Q: What does LAK on r2SCAN geometries give for an O atom (bonded to 2 In and 2 Zn at 1.97 to 2.21 Å) in amorphous InGaZnO4 of low density (5.53 g/cm³) (defect-free, quenched sample 3) (remark: such values missed their lab check; a learned potential made the glass)?
A: The NQCC C_Q for ¹⁷O is -1.05 MHz.